Computed values

Ag2SnSb (Fm-3m) by MACE-MPA-0 (machine-learned potential) → volume 23 Å³/atom